DFT results

RPBE run on Mn impurity at the coincidence-matched Ir(111)/Ta(110) (bcc) heterointerface, 0.77 nm² of interface per solute atom, supercell with 6:5 surface cells, rotation angle 19.5°, in-plane strains in Ta of 0.8% and -1.3% (remark: the same calculation in r2SCAN missed its lab check; an idealized interface, with no sites tried inside the Ta; the conductor would break within itself first) finished: Rice-Wang change in the work of separation per solute atom (negative if embrittling) (solute on the Ta fracture surface) = 1.03 eV
r2SCAN run on Si-site P substitution at the coincidence interface joining tetragonal MoSi2(110) to O-terminated α-quartz-type SiO2(0001), areal solute density 1/1.59 nm⁻², commensurate 9:7 surface cells, θ = 19°, ε(SiO2) = 4.4%, 4% (remark: this method missed its lab check; an idealized interface, with no sites tried inside the SiO2; the partner has distorted; the conductor would break within itself first; the fracture surfaces are metastable; the bare oxygen-rich face may have a lower form) finished: Rice-Wang change in the work of separation per solute atom (negative if embrittling) (solute on the MoSi2 fracture surface) = -1.22 eV, change in the work of separation per area (solute on the MoSi2 fracture surface) = -0.12 J/m²